DFT results

Zr2GeN4 in Pmma by hybrid DFT (HSE06) => total magnetic moment per atom 0.00 Bohr magnetons per atom
V<sub>2</sub>Ti<sub>4</sub>Sr<sub>5</sub>NaN<sub>12</sub> in P4mm by DFT (r2SCAN) => total magnetic moment per atom 0.00 Bohr magnetons per atom
CaScCF in Pnma by DFT (r2SCAN) => total magnetic moment per atom 0.00 Bohr magnetons per atom
ordered In<sub>0.25</sub>Al<sub>0.75</sub>N in Cm by DFT (r2SCAN) => total magnetic moment per atom 0.00 Bohr magnetons per atom
Mo2O5 in P-1 by r2SCAN+U => total magnetic moment per atom 0.00 Bohr magnetons per atom
AlLiKRbH<sub>6</sub> in R-3m by DFT (r2SCAN) => total magnetic moment per atom 0.00 Bohr magnetons per atom
CrCu<sub>2</sub>O<sub>5</sub> in C2/c by r2SCAN+U => total magnetic moment per atom 0.00 Bohr magnetons per atom
VNbO<sub>4</sub>F<sub>2</sub> in P3<sub>1</sub> by r2SCAN+rVV10 => total magnetic moment per atom 0.00 Bohr magnetons per atom